Calculated properties

Q: What does r2SCAN give for an O atom (bonded to 1 In and 2 Ga; 3.04 Å from the defect) at an O vacancy holding one H (charge +1; as H on metal; the missing O was bonded to 1 In, 1 Ga and 1 Zn; nearest metals In at 1.7 Å, Ga at 2.1 Å, Zn at 2.2 Å, Zn at 2.8 Å and Ga at 3.0 Å) in InGaZnO₄ (amorphous, quench rate = 3 K/ps) (remark: such values missed their lab check; a learned potential made the glass)?
A: The ¹⁷O quadrupole coupling constant (C_Q) is 4.63 MHz and the asymmetry parameter of the nuclear quadrupole interaction is 0.68.